AlN (aluminium nitride), Zr_Al-H_i complex, q = -1, S = 1/2, approximate Cs symmetry by HSE -> spin population summed over all Al atoms 0.18 electrons, spin population summed over all H atoms 0.07 electrons, spin population summed over all N atoms 0.23 electrons, spin population summed over all Zr atoms 0.52 electrons
α-aluminum(III) oxide (R-3c), Ca_Al-Y_Al complex, defect charge 0, electron spin 1/2, point symmetry ~C1 by PBEsol on HSE06 geometries -> spin population summed over all Al atoms -0.01 electrons, spin population summed over all Ca atoms 0.00 electrons, spin population summed over all O atoms 0.99 electrons, spin population summed over all Y atoms 0.01 electrons